crystal	symmetry	method	result
ZnSeO$_{3}$	Pnma	r²SCAN	nearest neighbours (Se–O) 1.72 Å; nearest neighbours (Zn–O) 2.06 Å
PbFCl-type NdSF	-	r²SCAN	nearest neighbours (Nd–F) 2.53 Å; nearest neighbours (Nd–S) 2.92 Å